Simulation summary

crystal & symmetry & system & functional & remark & result & experiment \\
\hline
monoclinic ordered Hf$_{0.5}$Zr$_{0.5}$N & C2/m & - & DFT-PBE & - & density of states within about 0.4 eV of the Fermi level 0.305 states/eV per atom; energy relative to the C2/m order -4.496 meV/atom & - \\
tetragonal ordered LiTa$_{0.5}$Nb$_{0.5}$O$_{3}$ & I4mm & +1.5% (001) biaxial strain, out-of-plane dimension fixed & HSE06@PBE & - & computed band gap 3.84 eV & - \\
AuBiF4 & Cmmm & - & SevenNet-l3i5 (machine-learned potential) & doubtful: it relaxed to a cell whose proportions differ from the given one's by over 8%; without LO-TO splitting & highest zone-center phonon frequency 465 cm-1 & - \\
trigonal Si$_{2}$CGe & P3m1 & +1.5% isotropic strain within the (0001) plane & DFT-PBE & - & lattice constant a 3.524 Å; lattice constant c 17.70 Å; density 3.686 g/cm³; mean distance to the nearest neighbour 2.071 Å; shortest distance from Ge to its first shell of neighbours 2.284 Å; longest distance from Ge to its first shell of neighbours 2.407 Å & - \\
GeSe & - & 2D sheet & HSE06@PBE & - & computed band gap 1.55 eV & - \\
CuPt-ordered In$_{0.5}$Ga$_{0.5}$As & - & - & MACE-MPA-0 (machine-learned potential) & - & volume 26.8 Å³/atom & - \\
orthorhombic Si$_{7}$C$_{3}$ & Imm2 & - & DFT-PBEsol & - & longest distance from C to its first shell of neighbours 1.982 Å & - \\
tetragonal ordered Sn$_{0.25}$Ge$_{0.125}$Si$_{0.625}$ & P-42m & - & DFT (LDA) & - & bulk modulus 77 GPa & - \\
hexagonal TiAl intermetallic & P-6m2 & - & EAM (force field) & - & lowest optical phonon at the zone centre (negative if imaginary) 87.18 cm⁻¹ & - \\
PbBi & C2/m & - & RPBE & - & density of states within about 0.2 eV of the Fermi level 0.550 states/eV per atom & - \\
GaAlO3 & Cm & -3% biaxial strain in the (001) plane & DFT-PBEsol & - & volume 9.6 Å³/atom & - \\
hexagonal barium aluminum silicide BaAlSi & P-6m2 & - & r2SCAN+D3(BJ) & - & density of states within about 0.2 eV of the Fermi level 0.461 states/eV per atom; mean Fermi velocity 4.952 10⁵ m/s & - \\
trigonal magnesium cadmium mercury selenide MgCd$_{2}$Hg$_{3}$Se$_{6}$ & P3m1 & uniaxial strain ε = +3% along [1-100] & DFT-PBEsol & - & energy relative to the unstrained cell 3.066 meV/atom; uniaxial stress, positive in tension 1.283 GPa & - \\
tetragonal lanthanum niobium selenide LaNbSe$_{4}$ & I4$_{1}$/a & -3% isotropic strain within the (001) plane & DFT-PBE & - & strain normal to the (001) plane 3.981 % & - \\
monoclinic ordered Si$_{0.5}$Ge$_{0.5}$ & C2/c & - & HSE06@PBE & - & computed band gap 1.06 eV & Si0.5Ge0.5 (alloy, amorphous): optical gap = 1.43 eV (film, hydrogenated a-Si,Ge:H, about 50 at.% Ge, magnetron sputtered, Tauc plot) \\
Fe6CoPt & P4/mmm & - & EAM (force field) & - & shear modulus (Hill average) 85.37 GPa; Young's modulus (Hill average) 225.5 GPa; elastic constant C11 363.4 GPa; elastic constant C12 96.62 GPa; elastic constant C13 178.1 GPa; elastic constant C33 257.1 GPa & - \\
tetragonal Al$_{3}$P$_{2}$As & I-4m2 & - & MACE-MPA-0 (machine-learned potential) & - & volume 21.5 Å³/atom & - \\
tetragonal lithium chromium indium fluoride LiCr$_{2}$InF$_{8}$ & I422 & ↑↓↑↓ spin stacking of (101) planes & DFT-PBE & - & computed smallest direct gap 0.816 eV & - \\
tetragonal iron cobalt gallium carbide Fe$_{3}$Co$_{3}$Ga$_{2}$C & P4mm & - & PET-OMat-S (machine-learned potential) & - & volume 11.1 Å³/atom & - \\
Nb3AsP2 & Cm & Cm order with 42% unlike pairs & DFT-PBE & - & volume 16.7 Å³/atom & - \\
Sc3AlN4 & Cmmm & +2% uniaxial strain along [001] & DFT-r2SCAN & - & volume 10.8 Å³/atom & - \\
Lu5Co4Ni15C6 & P6/mmm & - & DFT-PBE & - & formation energy -0.14 eV/atom & - \\
orthorhombic Si$_{3}$GeSn$_{2}$ & Imm2 & - & DFT-HSE06 & - & computed smallest direct gap 0.759 eV & - \\
MgTiGeO5 & Amm2 & - & DFT-PBEsol & - & shear modulus (Hill average) 75.05 GPa; Young's modulus (Hill average) 196.3 GPa; Poisson's ratio (Hill average) 0.308; longitudinal speed of sound in a polycrystal 8.004 km/s; transverse speed of sound in a polycrystal 4.216 km/s & - \\
zirconium tin sulfide ZrSnS$_{4}$ & - & 2D sheet, +2% in-plane uniaxial strain perpendicular to the shortest lattice vector & DFT (LDA) & - & ionization energy 6.62 eV & - \\
trigonal gold indium selenide AuInSe$_{2}$ & P3m1 & - & DFT (LDA) & - & density of states within about 0.2 eV of the Fermi level 0.199 states/eV per atom & - \\
tetragonal ordered Ba$_{0.5}$Sr$_{0.5}$PbO$_{3}$ & P4/mmm & - & rSCAN & doubtful & density of states within about 0.2 eV of the Fermi level 0.078 states/eV per atom & - \\
tetragonal magnesium lutetium titanium oxide MgLu$_{2}$TiO$_{6}$ & P4/mmm & - & DFT-PBE & doubtful: it includes the strain energy of another functional's geometry & formation energy -2.78 eV/atom & - \\
TaMo3SeTe7 & - & sheet & rev-vdW-DF2 & doubtful & work function 4.56 eV & - \\
monoclinic ordered ScTa$_{0.5}$Nb$_{0.5}$O$_{4}$ & C2 & - & MACE-MPA-0 (machine-learned potential) & - & bulk modulus 153 GPa & - \\
triclinic ordered InAl$_{0.5}$Ga$_{0.5}$Se$_{3}$ & P1 & - & DFT-PBEsol & - & volume 26.9 Å³/atom & - \\
Zr2TaNbN4 & Pmm2 & -1% biaxial strain in the (001) plane & DFT-PBEsol & - & volume 10.9 Å³/atom & - \\